DFT results

PET-OMAD-S (machine-learned potential) run on SnGe (F-43m), (110) surface, 11.0 Å film, hydrogen-capped finished: surface energy relative to the bulk and H2 molecules = 0.422 J/m²
SevenNet-l3i5 (machine-learned potential) run on (11-20) 2H-carborundum surface, 7.7 Å film, hydrogen-capped finished: surface energy relative to the bulk and H2 molecules = -0.086 J/m²
PBE run on (11-20) SnGe4Si surface (P3m1, #156), 8.3 Å film, hydrogen-capped finished: surface energy relative to the bulk and H2 molecules = 0.242 J/m²
PBEsol run on (1 1 0) elemental silicon-III surface, 7.0 Å film, hydrogen-capped finished: surface energy relative to the bulk and H2 molecules = 0.159 J/m²